LuNbO4 [Cmmm] by RPBE (remark: doubtful: it includes the strain energy of another functional's geometry) => heat of formation -2.85 eV atom⁻¹
AgAl3 [C2/m], started as C2/m by WC => heat of formation -0.03 eV atom⁻¹